DFT results

At the DD-PBE0 on HSE06 geometries level, Al on Si's site next to F on O's site in Si2N2O (Cmc21) (charge -1, spin 1/2, about C1 symmetry, nucleus: Si with 3 N at 1.75 to 1.78 Å and 1 F at 1.93 Å, with the most spin) (remark: this charge is never the stable one) shows a net spin within the atom's Voronoi cell of 0.443 electrons.
According to r2SCAN, the Hg_Ti defect in rutile (TiO2) (spin magnetic moments of 1 and 0 μB in charge states +1 and 0, respectively) (remark: one charge is never the lowest (negative U); depends on the cell's size; from an extrapolated curve; such barriers missed their lab check, and real ones can be far lower) has a Marcus-theory energy barrier to electron capture, initial charge +1 of 0.41 eV.
According to r2SCAN+rVV10, the reaction S-S + HCl → S-Cl + H-S of one molecule with one S-S bond in a-GeS2 (at one 2.06 Å bond picked as typical, with the attacked S bonded to 1 S and 1 Ge, and the leaving S to 1 S and 1 Ge at an angle of 94° to the bond, with the molecule beside it, before it reacts) (remark: a learned potential made the glass) has a S–S distance between the attacked center and the leaving atom of 2.07 angstrom, a d(S–Cl) between the attacked atom and the Cl from the molecule of 3.78 angstrom, a r(Cl_mol···H_transferred) of 1.29 angstrom and a S(leaving)–H(transferred) distance of 2.48 angstrom.
According to r2SCAN, the Ar_i defect in corundum-type Ga2O3 (remark: the guest may have taken a host atom's site; this charge state isn't settled) has a net atomic charge of Ar from Bader analysis, defect charge state +4 of 0.02 e.
At the PBEsol on HSE06 geometries level, Ba on Hf's site next to Zr on Hf's site in monoclinic HfO2 (P21/c) (charge -1, spin 1/2, about C1 symmetry, nucleus: Hf with 7 O at 1.98 to 2.31 Å, 2.29 Å from the atom with the most spin) (remark: this charge is never the stable one; the isotropic part lacks core polarization) shows an A_iso(¹⁷⁷Hf) of -15.0 MHz and an axial part (A∥ − A_iso)/2 of the ¹⁷⁷Hf hyperfine tensor of -0.42 MHz.
At the r2SCAN+rVV10 level, a normal near-interface Si-O bond in the o-Hf0.5Zr0.5O2(100) on a-SiO2 system (0.6 Å into the amorphous SiO2 from interface 1, total charge 0, reaction: Si-O + HCl → Si-Cl + H-O) (remark: one path at one site in one model; not checked against measurements) shows a forward activation energy of 2.96 eV, a reverse barrier of 2.00 eV and a reaction energy of 0.96 eV.
At the r2SCAN+rVV10//rev-vdW-DF2 level, the reaction Mo(N(CH3)2)4(NH)* + H* → Mo(N(CH3)2)3(NH)* + HN(CH3)2* on Mo/N-terminated β-Mo2N(001) (remark: the same calculation in rev-vdW-DF2 missed its lab check) shows an activation barrier from reactants adsorbed at infinite separation of 1.36 eV.
At the B3LYP-D4/C-PCM level, the fifth transition state in the aqueous cleavage of the Si-N bond of Si(NH2)2(OH)-NHSiH3 (a cluster model of silicon nitride) by OH⁻ (6 further explicit waters, etchant at 1 mol/L, associative path; at this point: Si-N breaks and H transfer) shows a Si-N bond distance (bond to the leaving group) of 2.434 angstrom and an imaginary frequency (absolute value) of 161 1/cm.
At the B3LYP-D4/C-PCM level, the third transition state in the aqueous cleavage of the Si-C bond of SiF3-CH2NH2 (a cluster model of a low-k film, as made or after a plasma) by water (3 further explicit waters, in pure water, associative path; at this point: Si-C breaks and H transfer) shows a Si-C bond distance (bond to the leaving group) of 2.445 angstrom and an imaginary frequency (absolute value) of 1133 1/cm.
According to HSE06 ΔSCF on r2SCAN+rVV10 geometries, a surface Si atom (bonded to 3 N, and to F of the adsorbate; 0.4 Å below the adsorbate-free surface's top heavy atom; one of 2 alike) beside intact adsorbed SiF4 on bare β-Si3N4(0001) (coverage 0.67 per nm²) (remark: its lab check passed, but had no case like this; the surface is metastable, as it has a lower form; partly dissociated, with a bond stretched by over 18%; at best metastable, as a reacted form is lower) has a BE(Si 2p3/2) relative to E_vac of the surface prior to adsorption (single-line experimental calibration) of 107.80 eV and a binding energy offset of the silicon 2p3/2 photoemission peak from the substrate's own peak of 0.99 eV.
According to r2SCAN, an O atom (bonded to 3 In and 1 Zn; 2.72 Å from the defect) at an O vacancy holding one H (charge +1; as H on metal; the missing O was bonded to 2 In and 2 Zn; nearest metals Zn at 1.8 Å, Zn at 2.0 Å, In at 2.1 Å, In at 3.0 Å and In at 3.7 Å) in a-InZnO (In:Zn = 2:1) (remark: such values missed their lab check; a learned potential made the glass; includes a lasting rearrangement of the glass) has a ¹⁷O QCC (C_Q) of 2.93 MHz and an asymmetry parameter of the nuclear quadrupole interaction of 0.13.
At the HSE06 on r2SCAN geometries level, a Ga atom (bonded to 4 O at 1.80 to 1.89 Å) in amorphous In-Ga-Zn oxide (In:Ga:Zn = 1:3:6) (defect-free, quenched sample 7) (remark: such values missed their lab check; a learned potential made the glass) shows a C_Q(⁷¹Ga) of 19.2 MHz.